Simulation summary

Calculations on an isolated W adatom on 2 ML of pseudomorphic Pd on Mo(110) with GGA-PBEsol (remark: not checked against measurements; the adatom is metastable, as it's lower once it enters or rearranges the surface; it may sink or react before it hops; the adatom is partly embedded, or the surface buckles under it; probably depends on the cell's size; the added element's arrangement is assumed) yield an adatom–surface atom exchange barrier, E$_{ex}$ of 0.087 eV.